Relaxed structures from a DFT study of these cases:
- an O vacancy with added 2 H near the interface of amorphous ZrO2 on amorphous SiO2
- an O vacancy near the interface of amorphous ZrO2 on amorphous SiO2

They can include metastable forms and reference structures, such as a clean host or a free molecule. Learned potentials proposed many of the starting structures, and made any amorphous part.

A periodic cell (O149Si35Zr40, charge +2), relaxed in r2SCAN:
224
Lattice="11 0 0 0 11 0 0 0 24.5741" pbc="T T T"
Si 8.01 2.373 0.234
O 7.095 3.756 0.218
Zr 3.262 10.767 0.251
O 0.735 8.687 0.421
O 1.262 3.26 0.558
Zr 4.359 7.606 0.908
O 7.029 1.265 0.964
O 9.339 2.809 1.09
Zr 10.714 4.677 1.114
O 8.844 5.827 1.197
O 6.288 7.995 1.24
Zr 10.771 10.305 1.245
O 1.569 0.29 1.321
O 9.042 8.716 1.381
Zr 7.271 10.079 1.5
O 3.956 0.852 1.911
O 9.076 0.164 2.033
O 3.324 9.208 1.985
Zr 2.25 2.151 2.131
O 0.618 5.981 2.343
O 4.173 3.325 2.491
O 3.486 6.671 2.517
Zr 5.686 1.934 2.693
Zr 7.857 4.962 2.736
O 5.862 10.787 2.949
O 7.421 2.993 3.025
O 0.229 9.108 2.956
O 0.269 1.682 3.075
Zr 9.297 1.929 3.175
O 9.784 4.216 3.193
Zr 1.749 7.705 3.263
O 7.603 9.154 3.337
Zr 9.391 8.264 3.438
O 1.719 3.677 3.459
O 5.964 5.344 3.546
Zr 3.721 10.462 3.573
Zr 3.889 4.994 3.694
O 8.283 6.51 4.021
O 2.64 1.105 4.066
Zr 0.306 5.099 4.391
O 8.279 0.618 4.468
O 10.935 7.186 4.566
O 2.727 8.822 4.609
O 5.444 1.695 4.658
O 2.183 6.043 4.675
Zr 6.765 10.13 4.903
Zr 1.14 2.107 5.059
O 4.758 10.174 5.248
O 9.957 2.449 5.318
O 3.793 3.866 5.424
Zr 6.633 6.206 5.411
O 9.275 9.051 5.389
O 6.256 8.201 5.515
O 0.288 0.252 5.621
O 4.564 6.263 5.604
O 1.193 3.977 5.927
O 7.473 4.421 5.922
O 10.121 5.391 6.144
Zr 9.249 0.457 6.242
Zr 4.444 2.137 6.318
Zr 4.264 8.356 6.251
Zr 9.972 7.44 6.423
Zr 2.739 5.221 6.674
O 2.362 1.63 6.775
Zr 9.055 3.696 6.762
O 7.392 10.686 6.785
O 8.093 6.872 7.079
Zr 1.101 10.236 7.118
O 2.977 9.728 7.285
O 0.577 8.21 7.398
O 4.898 0.534 7.536
O 8.488 1.867 7.504
O 5.806 2.878 7.635
O 3.161 7.049 7.554
O 10.154 10.454 7.87
O 5.172 8.72 8.04
O 3.329 3.803 8.118
O 1.181 5.615 8.226
O 0.048 3.062 8.268
Zr 6.746 0.944 8.358
O 5.705 5.785 8.431
Zr 1.865 2.293 8.718
O 8.765 4.311 8.794
O 1.461 0.24 8.901
Zr 7.694 6.168 8.921
Zr 3.858 10.535 9.021
Zr 1.805 7.404 9.079
Zr 5.11 3.955 9.276
Zr 10.854 4.686 9.46
O 9.681 6.587 9.586
Zr 4.941 7.515 9.577
O 8.263 0.062 9.655
O 3.622 1.606 9.664
O 3.227 8.694 9.785
O 5.793 10.665 9.752
O 7.086 7.782 9.898
Zr 10.274 10.629 9.878
O 6.393 2.381 10.02
O 3.485 6.119 10.143
O 0.503 8.826 10.058
O 1.39 3.612 10.523
O 6.818 4.939 10.56
Zr 7.953 3.399 10.822
O 10.69 1.274 10.866
O 0.988 6.292 10.871
Zr 7.226 9.707 10.861
Zr 10.373 7.596 11.121
O 4.11 3.775 11.154
O 9.866 4.085 11.24
O 9.265 9.255 11.154
O 5.271 8.533 11.433
O 3.792 10.729 11.496
Zr 4.117 1.764 11.672
Zr 2.636 5.118 11.683
Zr 0.14 2.725 12.125
Si 4.237 9.415 12.316
O 7.288 10.892 12.408
O 2.282 1.982 12.519
O 8.042 2.432 12.559
O 5.543 1.756 13.005
O 2.934 8.67 12.957
Si 7.084 1.277 13.204
O 9.873 7.079 13.164
O 1.018 4.344 13.322
O 3.499 5.947 13.267
O 7.399 8.203 13.344
O 5.136 9.791 13.644
O 0.212 1.765 13.895
Si 1.772 1.41 13.994
O 2.031 10.845 14.031
Si 8.442 7.241 14.088
O 0.754 8.636 14.346
Si 6.153 8.751 14.335
Si 2.234 9.292 14.284
O 9.675 4.094 14.53
O 7.8 5.834 14.475
Si 4.361 6.077 14.625
O 5.371 7.372 14.646
Si 10.764 7.447 14.63
O 7.434 1.031 14.763
Si 0.26 4.517 14.769
O 5.126 4.65 14.81
O 2.684 2.171 15.062
O 0.448 6.113 15.108
O 9.347 7.85 15.321
Si 8.423 4.645 15.43
O 7.006 9.507 15.485
O 3.053 9.089 15.644
Si 7.66 10.956 15.933
O 7.205 3.72 15.962
O 3.495 6.257 15.998
O 0.702 3.802 16.131
Si 5.582 3.856 16.158
O 4.899 2.393 16.359
O 9.223 10.977 16.386
Si 3.356 1.927 16.519
O 9.172 5.277 16.699
O 3.048 0.401 16.907
O 0.323 1.371 17.134
Si 3.344 9.835 17.062
O 6.909 0.353 17.302
Si 0.919 2.866 17.433
O 5.047 4.723 17.438
Si 4.183 6.112 17.468
O 4.874 9.807 17.482
O 2.531 2.803 17.607
Si 9.961 0.656 17.67
O 5.271 7.269 17.758
Si 8.965 5.692 18.239
O 2.499 9.032 18.164
Si 6.137 10.346 18.286
O 9.137 1.841 18.444
O 7.634 6.531 18.372
O 3.047 6.391 18.592
O 10.227 6.585 18.677
O 6.977 9.02 18.694
O 0.205 3.397 18.792
Si 6.464 7.492 18.823
O 10.23 10.524 18.795
O 8.778 4.367 19.127
Si 9.702 3.073 19.35
Si 2.642 7.838 19.257
O 5.836 0.162 19.642
O 1.214 7.707 19.931
Si 10.695 7.251 20.066
O 6.017 7.119 20.339
Si 9.78 10.171 20.316
O 3.713 8.301 20.397
O 9.822 8.562 20.463
O 8.285 10.693 20.652
Si 6.869 0.449 20.849
O 9.61 2.759 20.948
O 7.108 2.033 20.993
O 10.558 6.127 21.237
Si 4.782 7.498 21.32
O 10.815 10.909 21.332
Si 8.26 2.773 21.852
O 4.019 6.194 21.896
O 6.149 10.942 22.204
O 7.759 4.255 22.256
O 5.392 8.431 22.524
O 1.142 7.489 22.716
Si 0.393 0.342 22.769
O 0.983 1.87 22.776
Si 10.786 6.55 22.784
O 2.606 4.087 22.966
O 5.2 4.153 23.026
Si 3.885 5.107 23.103
O 1.688 10.288 23.089
Si 6.073 9.727 23.231
O 8.426 1.996 23.284
O 9.534 7.436 23.256
Si 6.691 4.611 23.427
Si 1.986 2.775 23.692
Si 1.604 8.685 23.66
O 10.943 5.338 23.847
O 6.768 6.164 23.766
O 7.503 9.403 23.939
O 10.401 0.061 23.989
O 3.174 8.661 24.072
O 3.114 1.753 24.266
O 3.888 5.939 24.489
Zr 8.098 7.431 24.55
O 5.247 10.201 24.572

A periodic cell (O149Si35Zr40), relaxed in r2SCAN:
224
Lattice="11 0 0 0 11 0 0 0 24.5741" pbc="T T T"
O 7.021 3.72 0.058
Zr 8.026 7.383 0.088
Si 7.986 2.406 0.178
Zr 3.264 10.793 0.242
O 1.194 3.304 0.549
O 0.737 8.718 0.494
O 7.03 1.286 0.924
Zr 4.306 7.599 0.912
O 9.293 2.837 1.075
Zr 10.594 4.679 1.161
O 6.222 8.018 1.214
O 1.566 0.319 1.275
Zr 10.761 10.374 1.287
O 9.019 8.757 1.376
O 8.692 5.892 1.489
Zr 7.238 10.12 1.48
O 3.947 0.901 1.893
O 3.339 9.267 1.946
O 9.024 0.17 2.021
Zr 2.218 2.171 2.102
O 0.61 5.952 2.311
O 4.158 3.384 2.523
O 3.431 6.706 2.513
Zr 5.654 1.98 2.74
O 0.199 1.61 2.991
O 7.37 3.053 3.003
O 0.188 9.176 2.977
O 5.819 10.815 2.957
Zr 9.246 1.943 3.143
O 9.798 4.186 3.244
Zr 7.849 5.041 3.198
Zr 1.664 7.721 3.255
O 7.503 9.124 3.294
Zr 9.326 8.305 3.406
O 1.642 3.619 3.453
Zr 3.705 10.491 3.555
Zr 3.905 5.055 3.731
O 5.917 5.487 3.703
O 2.552 1.071 3.983
O 8.163 0.629 4.404
Zr 0.345 5.082 4.38
O 8.331 6.673 4.359
O 10.915 7.198 4.473
O 2.696 8.828 4.576
O 5.338 1.727 4.681
O 2.169 6.049 4.669
Zr 6.699 10.093 4.895
Zr 1.111 2.057 5.049
O 9.966 2.382 5.244
O 9.192 9.139 5.327
O 4.697 10.192 5.271
O 3.811 3.879 5.413
O 7.602 4.426 5.526
O 6.155 8.166 5.53
O 0.255 0.203 5.651
O 4.444 6.292 5.685
Zr 6.502 6.2 5.78
O 1.201 3.932 5.896
Zr 9.185 0.407 6.141
O 10.143 5.377 6.086
Zr 4.127 8.389 6.245
Zr 9.801 7.389 6.285
Zr 4.42 2.184 6.422
O 2.368 1.613 6.724
Zr 9.059 3.676 6.659
Zr 2.716 5.185 6.703
O 7.291 10.67 6.771
O 8.052 6.798 7.159
Zr 0.904 10.175 7.202
O 8.361 1.874 7.257
O 0.424 8.129 7.261
O 2.816 9.709 7.422
O 4.859 0.548 7.633
O 3.138 7.034 7.595
O 5.877 2.879 7.7
O 9.876 10.383 7.83
O 3.371 3.695 8.049
O 5.09 8.739 8.006
O 1.168 5.561 8.119
O 0.027 3.03 8.178
O 5.789 5.756 8.185
Zr 6.754 0.977 8.336
O 8.812 4.258 8.604
Zr 1.825 2.243 8.677
O 1.015 0.371 8.819
Zr 1.627 7.444 8.935
Zr 7.745 6.03 9.057
Zr 3.99 10.37 9.097
Zr 5.076 3.99 9.38
Zr 10.824 4.636 9.414
Zr 4.868 7.37 9.46
O 9.699 6.468 9.61
O 3.39 1.332 9.676
O 6.043 10.456 9.721
O 8.42 1.099 9.757
O 3.154 8.525 9.787
Zr 10.136 10.759 9.839
O 6.918 7.6 9.944
O 0.386 8.915 9.856
O 3.753 5.784 10.063
O 5.972 2.211 10.197
O 6.854 4.628 10.323
O 1.374 3.548 10.47
O 1.059 6.251 10.625
Zr 7.974 2.893 10.711
O 9.049 9.27 10.823
O 9.813 3.771 11.09
Zr 7.041 9.375 11.148
O 10.848 0.979 11.189
O 3.994 3.661 11.205
Zr 10.399 7.647 11.151
O 5.086 8.314 11.437
O 3.877 10.587 11.46
Zr 4.201 1.677 11.606
Zr 2.585 5.089 11.646
Zr 0.218 2.643 12.119
O 7.335 10.925 12.306
Si 4.182 9.291 12.377
O 2.353 1.902 12.537
O 7.916 2.434 12.604
O 0.43 7.592 12.813
O 5.474 1.607 13.105
O 7.303 8.219 13.084
Si 7.038 1.208 13.229
O 1.022 4.359 13.247
O 3.484 5.947 13.196
O 2.922 8.683 13.183
Si 8.542 7.072 13.28
O 5.242 9.708 13.568
Si 1.846 1.417 14.029
O 0.301 1.849 13.968
O 7.779 5.852 14.111
O 2.021 10.851 14.185
Si 6.234 8.638 14.278
Si 0.057 7.543 14.384
O 9.676 4.17 14.547
O 9.462 7.797 14.484
Si 4.35 6.059 14.551
O 5.427 7.285 14.571
Si 2.315 9.332 14.551
O 7.487 0.906 14.749
Si 0.265 4.568 14.713
O 5.043 4.603 14.753
O 0.443 6.133 15.05
O 2.786 2.162 15.091
O 0.959 8.671 15.096
Si 8.372 4.861 15.249
O 7.093 9.362 15.442
O 3.404 9.257 15.741
O 7.227 3.853 15.842
Si 7.693 10.822 15.91
O 3.542 6.332 15.95
O 0.717 3.823 16.075
Si 5.62 3.902 16.102
O 4.997 2.43 16.394
O 9.237 10.875 16.424
O 8.911 5.691 16.536
Si 3.453 1.979 16.55
O 3.22 0.484 17.075
O 0.369 1.356 17.066
O 6.835 0.238 17.211
Si 3.407 9.905 17.217
Si 0.957 2.87 17.35
O 5.08 4.773 17.38
Si 4.306 6.21 17.385
Si 10.046 0.592 17.638
O 2.563 2.868 17.578
O 5.528 7.25 17.605
O 4.815 9.706 17.915
Si 8.948 5.729 18.14
O 2.37 9.114 18.171
O 9.194 1.73 18.447
Si 6.203 10.324 18.361
O 3.235 6.563 18.548
O 10.282 6.482 18.646
O 0.244 3.36 18.726
O 7.101 9.026 18.732
O 8.792 4.254 18.759
O 7.736 6.52 18.778
O 10.376 10.489 18.778
Si 6.52 7.515 18.854
Si 9.728 3.051 19.232
Si 2.623 7.914 19.241
O 5.984 0.227 19.664
O 1.241 7.547 19.916
Si 10.697 7.179 20.038
O 5.844 7.21 20.293
Si 9.883 10.15 20.287
O 3.589 8.448 20.446
O 9.889 8.541 20.41
O 8.408 10.711 20.644
Si 7.008 0.479 20.87
O 9.64 2.902 20.856
O 7.199 2.067 20.981
O 10.484 6.13 21.268
Si 4.666 7.605 21.318
O 10.896 10.888 21.327
Si 8.327 2.863 21.811
O 3.895 6.306 21.905
O 7.751 4.328 22.168
O 6.282 10.97 22.215
O 5.348 8.507 22.502
Si 0.395 0.346 22.786
O 0.962 1.884 22.782
Si 10.653 6.596 22.814
O 1.022 7.524 22.768
O 5.157 4.236 22.865
O 2.551 4.128 22.953
Si 3.832 5.157 23.062
O 1.688 10.299 23.128
O 8.527 2.085 23.238
Si 6.089 9.754 23.227
Si 6.65 4.637 23.328
O 9.403 7.481 23.278
Si 1.941 2.819 23.701
O 6.74 6.174 23.737
Si 1.564 8.696 23.707
O 10.753 5.384 23.897
O 10.384 0.053 23.985
O 7.478 9.379 23.974
O 3.147 8.643 24.066
O 3.081 1.817 24.284
O 3.874 5.922 24.482
O 5.239 10.28 24.527

A periodic cell (H2O149Si35Zr40, charge +1, net moment 1 μB), relaxed in r2SCAN:
226
Lattice="11 0 0 0 11 0 0 0 24.5741" pbc="T T T"
O 7.032 3.663 0.125
Zr 8.049 7.365 0.101
Si 8.028 2.358 0.196
Zr 3.252 10.721 0.254
O 0.759 8.608 0.483
O 1.2 3.278 0.558
O 7.073 1.213 0.913
Zr 4.341 7.555 0.921
O 9.335 2.797 1.087
Zr 10.62 4.667 1.152
O 1.541 0.239 1.336
O 8.733 5.755 1.327
O 6.254 8.021 1.287
Zr 10.764 10.234 1.263
O 9.031 8.668 1.465
Zr 7.291 10.064 1.532
O 3.941 0.831 1.889
O 3.355 9.209 1.939
O 9.103 0.141 2.047
Zr 2.232 2.133 2.088
O 4.172 3.295 2.441
O 0.571 5.962 2.376
O 3.414 6.661 2.503
Zr 5.679 1.909 2.656
O 5.835 10.779 2.929
O 7.402 2.95 2.955
Zr 7.806 4.944 2.984
O 0.221 9.098 3.02
O 0.275 1.7 3.059
Zr 9.308 1.924 3.155
O 9.791 4.18 3.24
Zr 1.682 7.649 3.287
O 1.772 3.681 3.441
O 7.611 9.212 3.414
O 5.866 5.426 3.495
Zr 3.684 10.454 3.544
Zr 3.83 4.943 3.633
Zr 9.383 8.287 3.581
O 2.613 1.09 4.007
O 8.246 6.608 4.117
Zr 0.315 5.066 4.425
O 8.255 0.617 4.457
O 5.47 1.682 4.646
O 10.909 7.129 4.645
O 2.72 8.799 4.585
O 2.19 6.023 4.684
Zr 6.688 10.204 4.913
Zr 1.156 2.086 5.057
O 9.976 2.433 5.279
O 4.685 10.235 5.253
O 3.896 3.889 5.393
O 7.486 4.385 5.358
Zr 6.556 6.279 5.458
O 6.171 8.258 5.471
O 9.299 8.993 5.543
O 0.296 0.23 5.631
O 4.528 6.309 5.692
O 1.259 3.947 5.91
Zr 9.254 0.415 6.194
O 10.095 5.287 6.165
Zr 4.179 8.399 6.222
Zr 4.509 2.172 6.333
Zr 8.847 3.683 6.567
Zr 9.857 7.282 6.593
O 2.459 1.648 6.7
Zr 2.805 5.211 6.683
O 7.365 10.638 6.813
O 7.892 6.648 7.068
Zr 1.015 10.112 7.099
O 2.939 9.811 7.218
O 8.402 1.849 7.302
O 0.594 8.12 7.327
O 4.92 0.582 7.6
O 5.987 2.87 7.639
O 3.187 7.052 7.645
O 10.039 10.417 7.864
O 3.447 3.718 8.048
O 5.088 8.797 8.024
O 1.261 5.49 8.128
O 0.074 2.863 8.213
Zr 6.799 0.933 8.351
O 5.633 5.748 8.523
Zr 1.923 2.248 8.64
O 8.799 4.232 8.572
O 1.332 0.211 8.817
O 9.801 6.646 8.939
Zr 3.859 10.461 8.991
Zr 7.732 6.046 9.096
Zr 1.625 7.338 9.074
Zr 10.805 4.56 9.242
Zr 5.185 3.869 9.32
Zr 4.758 7.418 9.406
O 3.527 1.459 9.68
O 3.023 8.706 9.683
O 8.5 0.979 9.766
O 5.917 10.515 9.793
Zr 10.325 10.708 9.829
O 6.903 7.742 9.904
O 0.263 8.799 9.979
O 6.088 2.17 10.162
O 3.254 6.175 10.188
O 6.953 4.556 10.332
O 1.417 3.527 10.439
Zr 8.076 2.841 10.645
O 0.719 6.096 10.682
O 9.864 3.8 11.007
Zr 10.129 7.371 10.958
O 0.011 0.975 11.127
O 4.08 3.773 11.128
Zr 6.786 9.369 11.149
O 9.035 9.361 11.079
O 4.914 8.33 11.403
O 3.765 10.669 11.522
Zr 4.238 1.736 11.61
Zr 2.532 5.041 11.643
H 8.944 9.912 11.897
Zr 0.231 2.672 12.065
Si 4.066 9.342 12.368
O 7.509 10.806 12.376
O 8.113 2.335 12.542
O 2.422 2.033 12.569
H 1.312 8.039 12.606
O 0.384 7.761 12.752
O 5.626 1.581 12.986
O 7.212 8.139 13.031
Si 7.182 1.163 13.188
O 0.956 4.381 13.225
O 3.388 5.936 13.231
Si 8.469 7.018 13.23
O 2.813 8.714 13.208
O 5.217 9.693 13.491
O 0.307 1.868 13.917
Si 1.863 1.498 14.029
O 7.731 5.854 14.139
Si 6.191 8.615 14.248
O 2.061 10.924 14.177
Si 10.981 7.618 14.383
O 9.401 7.851 14.38
O 9.631 4.181 14.541
Si 4.275 6.054 14.571
O 5.337 7.303 14.569
Si 2.276 9.417 14.611
O 7.528 0.928 14.745
Si 0.211 4.595 14.69
O 4.997 4.612 14.777
O 0.39 6.189 14.952
O 2.764 2.223 15.129
O 0.885 8.753 15.071
Si 8.334 4.859 15.268
O 7.066 9.373 15.375
O 3.353 9.289 15.788
O 7.188 3.862 15.865
Si 7.676 10.821 15.895
O 3.482 6.339 15.975
O 0.693 3.89 16.058
Si 5.582 3.923 16.133
O 4.956 2.456 16.446
O 9.208 10.85 16.446
O 8.912 5.691 16.532
Si 3.408 2.018 16.598
O 0.307 1.409 17.034
O 3.157 0.515 17.097
O 6.783 0.238 17.167
Si 0.898 2.92 17.338
Si 3.369 9.943 17.277
O 5.058 4.812 17.402
Si 4.268 6.24 17.403
Si 10.014 0.612 17.642
O 2.501 2.908 17.601
O 5.476 7.304 17.589
O 4.777 9.761 17.968
Si 8.911 5.735 18.141
O 2.346 9.133 18.223
O 9.147 1.741 18.445
Si 6.188 10.363 18.367
O 10.249 6.476 18.646
O 3.211 6.582 18.577
O 0.17 3.409 18.7
O 7.695 6.554 18.724
O 7.077 9.057 18.721
O 8.715 4.268 18.769
Si 6.484 7.55 18.835
O 10.388 10.523 18.781
Si 9.668 3.07 19.229
Si 2.599 7.922 19.288
O 6.011 0.283 19.659
O 1.203 7.55 19.924
Si 10.662 7.176 20.038
O 5.819 7.224 20.272
Si 9.887 10.154 20.283
O 9.851 8.542 20.387
O 3.556 8.428 20.511
O 8.427 10.748 20.642
Si 7.019 0.494 20.887
O 9.617 2.92 20.853
O 7.182 2.082 21.04
O 10.451 6.118 21.259
Si 4.667 7.58 21.341
O 10.921 10.844 21.333
Si 8.331 2.872 21.844
O 3.931 6.258 21.923
O 7.768 4.332 22.25
O 6.302 10.927 22.212
O 5.385 8.461 22.521
O 1.037 7.489 22.726
Si 0.404 0.293 22.799
O 0.96 1.834 22.803
Si 10.672 6.556 22.806
O 5.173 4.187 22.924
O 2.572 4.072 22.958
Si 3.844 5.112 23.084
Si 6.106 9.727 23.242
O 1.699 10.247 23.153
O 8.565 2.07 23.253
O 9.426 7.435 23.299
Si 6.653 4.607 23.406
Si 1.94 2.778 23.712
Si 1.59 8.625 23.695
O 6.703 6.141 23.841
O 10.829 5.348 23.88
O 7.494 9.358 24.008
O 10.387 10.973 23.988
O 3.169 8.578 24.063
O 3.052 1.765 24.333
O 3.862 5.879 24.505
O 5.223 10.248 24.515

A periodic cell (H2O149Si35Zr40, charge +1, net moment 1 μB), relaxed in r2SCAN:
226
Lattice="11 0 0 0 11 0 0 0 24.5741" pbc="T T T"
O 7.022 3.663 0.112
Zr 8.047 7.364 0.097
Si 8.017 2.358 0.187
Zr 3.241 10.729 0.253
O 0.742 8.613 0.477
O 1.188 3.276 0.558
O 7.067 1.217 0.923
Zr 4.336 7.57 0.921
O 9.326 2.8 1.078
Zr 10.616 4.676 1.151
O 1.534 0.244 1.333
O 8.728 5.756 1.327
O 6.252 8.013 1.294
Zr 10.755 10.239 1.257
O 9.024 8.672 1.473
Zr 7.286 10.063 1.541
O 3.938 0.836 1.887
O 3.333 9.21 1.954
O 9.1 0.146 2.055
Zr 2.229 2.139 2.085
O 4.178 3.3 2.432
O 0.573 5.976 2.376
O 3.418 6.67 2.504
Zr 5.681 1.916 2.661
O 5.829 10.789 2.939
O 7.4 2.963 2.961
Zr 7.805 4.957 2.99
O 0.226 9.112 3.02
O 0.277 1.716 3.059
Zr 9.309 1.933 3.151
O 9.791 4.19 3.241
Zr 1.692 7.667 3.286
O 1.785 3.697 3.43
O 7.609 9.229 3.429
O 5.864 5.443 3.508
Zr 3.683 10.466 3.548
Zr 3.826 4.942 3.619
Zr 9.388 8.308 3.591
O 2.61 1.099 4.003
O 8.249 6.627 4.114
Zr 0.322 5.085 4.417
O 8.256 0.632 4.467
O 10.918 7.147 4.648
O 2.731 8.806 4.6
O 5.476 1.7 4.66
O 2.203 6.039 4.684
Zr 6.687 10.235 4.924
Zr 1.162 2.098 5.061
O 9.987 2.436 5.271
O 4.683 10.261 5.263
O 3.91 3.916 5.392
O 7.488 4.412 5.369
Zr 6.564 6.309 5.46
O 6.17 8.289 5.484
O 9.306 9.012 5.554
O 0.315 0.242 5.655
O 4.546 6.339 5.742
O 1.269 3.962 5.896
Zr 9.268 0.41 6.2
O 10.093 5.303 6.151
Zr 4.18 8.432 6.231
Zr 4.524 2.208 6.354
Zr 8.864 3.687 6.549
Zr 9.873 7.294 6.605
O 2.478 1.673 6.704
Zr 2.811 5.238 6.68
O 7.368 10.649 6.837
O 7.895 6.704 7.083
Zr 1.035 10.146 7.139
O 2.963 9.846 7.249
O 8.424 1.857 7.299
O 0.607 8.151 7.329
O 4.939 0.617 7.62
O 6.005 2.909 7.669
O 3.201 7.079 7.68
O 10.038 10.43 7.88
O 3.47 3.752 8.049
O 5.122 8.82 8.043
O 1.267 5.512 8.094
O 0.088 2.886 8.181
Zr 6.825 0.984 8.363
O 8.804 4.256 8.54
Zr 1.929 2.28 8.642
O 5.656 5.797 8.625
O 1.312 0.257 8.849
H 6.858 8.525 8.781
O 9.852 6.622 8.938
Zr 3.901 10.497 9.028
Zr 7.799 6.008 9.099
Zr 1.577 7.351 9.088
Zr 10.819 4.575 9.235
Zr 5.184 3.895 9.359
Zr 4.662 7.421 9.402
O 7.053 8.032 9.61
O 3.535 1.492 9.683
O 2.991 8.745 9.675
O 8.491 1.009 9.793
O 5.984 10.55 9.795
Zr 10.326 10.718 9.851
O 0.228 8.817 9.986
O 6.074 2.202 10.205
O 3.215 6.208 10.202
O 1.416 3.526 10.436
O 6.987 4.575 10.36
O 0.725 6.05 10.631
Zr 8.058 2.846 10.729
O 9.855 3.794 10.996
O 4.05 3.814 11.142
Zr 10.18 7.38 11.072
O 10.959 0.977 11.176
O 9.039 9.392 11.181
O 4.995 8.332 11.321
Zr 6.832 9.523 11.26
O 3.836 10.67 11.452
Zr 4.204 1.783 11.629
Zr 2.479 5.105 11.691
H 9.125 9.857 12.036
Zr 0.24 2.691 12.072
Si 4.092 9.32 12.293
O 7.48 10.968 12.403
O 2.39 2.028 12.559
O 8.021 2.468 12.647
O 0.325 7.52 12.703
O 7.233 8.169 13.04
O 5.545 1.65 13.061
O 2.89 8.687 13.14
O 0.947 4.383 13.247
Si 7.107 1.28 13.279
O 3.402 5.93 13.257
Si 8.462 7.011 13.253
O 5.294 9.705 13.369
O 0.287 1.861 13.914
Si 1.835 1.457 14.016
O 7.693 5.838 14.132
O 2.041 10.886 14.073
Si 6.193 8.637 14.241
Si 10.993 7.546 14.282
O 9.395 7.793 14.41
Si 2.256 9.366 14.492
O 9.626 4.2 14.578
Si 4.29 6.066 14.594
O 5.328 7.338 14.561
Si 0.211 4.601 14.729
O 7.47 0.982 14.813
O 5.017 4.626 14.793
O 0.4 6.174 15.024
O 0.867 8.725 14.953
O 2.751 2.16 15.116
Si 8.314 4.873 15.281
O 7.034 9.417 15.373
O 3.321 9.281 15.699
O 7.19 3.847 15.874
Si 7.668 10.842 15.926
O 3.52 6.341 16.009
O 0.694 3.847 16.072
Si 5.583 3.895 16.135
O 4.962 2.416 16.398
O 9.217 10.853 16.42
O 8.84 5.737 16.548
Si 3.419 1.972 16.576
O 0.332 1.367 17.04
O 3.186 0.473 17.091
O 6.828 0.227 17.241
Si 3.381 9.891 17.199
Si 0.92 2.878 17.346
O 5.037 4.738 17.423
Si 4.295 6.19 17.437
Si 10.025 0.585 17.634
O 2.525 2.866 17.588
O 5.543 7.203 17.631
O 4.817 9.68 17.835
Si 8.931 5.729 18.152
O 2.381 9.089 18.177
O 9.165 1.714 18.44
Si 6.175 10.301 18.371
O 10.289 6.453 18.634
O 3.24 6.55 18.607
O 0.206 3.355 18.722
O 8.758 4.239 18.728
O 7.075 9.01 18.749
O 10.373 10.486 18.773
O 7.757 6.527 18.852
Si 6.517 7.494 18.89
Si 9.689 3.041 19.223
Si 2.619 7.908 19.275
O 5.941 0.187 19.685
O 1.22 7.559 19.92
Si 10.682 7.165 20.028
O 5.826 7.189 20.318
Si 9.867 10.132 20.276
O 9.857 8.521 20.388
O 3.576 8.435 20.493
O 8.396 10.71 20.626
O 9.598 2.898 20.846
Si 6.985 0.453 20.877
O 7.163 2.043 21.003
O 10.469 6.109 21.253
O 10.886 10.845 21.33
Si 4.658 7.579 21.354
Si 8.3 2.843 21.82
O 3.896 6.272 21.937
O 7.734 4.304 22.22
O 6.293 10.927 22.234
O 5.367 8.461 22.541
O 1.035 7.493 22.724
Si 0.385 0.297 22.79
O 0.946 1.837 22.797
Si 10.673 6.556 22.799
O 5.153 4.198 22.923
O 2.555 4.081 22.967
Si 3.826 5.121 23.092
O 1.682 10.253 23.145
O 8.533 2.055 23.24
O 9.423 7.432 23.293
Si 6.096 9.724 23.258
Si 6.642 4.603 23.39
Si 1.925 2.78 23.709
Si 1.577 8.635 23.691
O 6.715 6.138 23.822
O 10.827 5.354 23.882
O 7.488 9.356 24.017
O 10.375 10.983 23.988
O 3.154 8.594 24.069
O 3.041 1.769 24.328
O 3.859 5.888 24.514
O 5.216 10.235 24.54
